Computed values

formula; system; functional; remark; result
monoclinic HfO2(001) after amination to coverages of 3.8 nm⁻² bridging NH2 and 3.8 nm⁻² bridging OH; MoO2Cl2 adsorbed, cell footprint 1.06 nm²; transition-state theory on rev-vdW-DF2//r2SCAN+rVV10; "not checked against measurements; the slab has a lower form"; "activation energy for molecular desorption from the Arrhenius equation at 250 °C 1.40 eV; log10 of the molecular desorption rate constant in s⁻¹ at 150 °C 1.2; log10 of the molecular desorption rate constant in s⁻¹ at 250 °C 4.5; log10 of the molecular desorption rate constant in s⁻¹ at 350 °C 6.6; log10 of the molecular desorption rate constant in s⁻¹ at 450 °C 8.1"
bare W(110); "SiH2I2 adsorbed on a full inhibitor layer of aniline (bound by aniline → C6H6N* + ½ H2; 2.7 per nm²), less one molecule per cell,, 1.48 nm² cell"; transition-state theory on r2SCAN+rVV10; "not checked against measurements; with estimated vibrations"; "activation energy for molecular desorption from the Arrhenius equation at 400 °C 3.83 eV; log10 of the pre-exponential factor for molecular desorption in s⁻¹ at 400 °C 17.3; log10 of the molecular desorption rate constant in s⁻¹ at 250 °C -19.6; log10 of the molecular desorption rate constant in s⁻¹ at 400 °C -11.4; log10 of the molecular desorption rate constant in s⁻¹ at 550 °C -6.2"
dehydrated surface of amorphous SiO2 bearing strained, exposed Si centers and 1.4 free OH groups per square nanometer; methoxo(methyl)bis(methylcyclopentadienyl)hafnium adsorbed, cell footprint 1.45 nm²; transition-state theory on r2SCAN+rVV10; "not checked against measurements; one patch of a glass that a learned potential made; the slab has a lower form"; "activation energy for molecular desorption from the Arrhenius equation at 250 °C 1.98 eV; log10 of the pre-exponential factor for molecular desorption in s⁻¹ at 250 °C 21.8; log10 of the molecular desorption rate constant in s⁻¹ at 150 °C -1.8; log10 of the molecular desorption rate constant in s⁻¹ at 250 °C 2.7; log10 of the molecular desorption rate constant in s⁻¹ at 350 °C 5.8; log10 of the molecular desorption rate constant in s⁻¹ at 450 °C 8.0"
clean (0001) surface of ruthenium; "bis(ethylcyclopentadienyl)ruthenium adsorbed on a full inhibitor layer of butyl(dimethylamino)dimethylsilane (bound by SiMe2(nBu)(NMe2) → SiC8H20N* + ½ H2; 1.9 per nm²), less one molecule per cell,, cell footprint 1.57 nm²"; transition-state theory on rev-vdW-DF2//r2SCAN+rVV10; "not checked against measurements; the inhibitors move aside, over an unknown barrier; with estimated vibrations"; "activation energy for molecular desorption from the Arrhenius equation at 250 °C 0.93 eV; log10 of the molecular desorption rate constant in s⁻¹ at 150 °C 7.3; log10 of the molecular desorption rate constant in s⁻¹ at 250 °C 9.5; log10 of the molecular desorption rate constant in s⁻¹ at 350 °C 10.9"
bare TiN(100); "MoO2Cl2 adsorbed on a full inhibitor layer of iodoethane (bound by EtI → C2H5* + I*; 1.7 per nm²), 1.78 nm² cell"; transition-state theory on optB88-vdW//r2SCAN+rVV10; "not checked against measurements; with estimated vibrations"; "activation energy for molecular desorption from the Arrhenius equation at 400 °C 3.28 eV; log10 of the molecular desorption rate constant in s⁻¹ at 250 °C -12.5; log10 of the molecular desorption rate constant in s⁻¹ at 400 °C -5.4; log10 of the molecular desorption rate constant in s⁻¹ at 550 °C -1.0"